- amorphous HfO2 with 6.7 OH per nm², dichlorodimethylsilane adsorbed, 1.19 nm² cell: r²SCAN+rVV10 (remark: includes a rearrangement of the surface; one patch of a glass that a learned potential made; the adsorbed molecule has a nearly broken bond) d_min(Si_molecule–O_surface) 1.72 Å, d_min(Cl_molecule–Hf_surface) 2.81 Å, d_min(Cl_molecule–H_surface) 2.15 Å, relative lengthening of the molecule's most elongated Si-Cl bond upon adsorption 21 %, Q_Bader(adsorbate) 0.07 e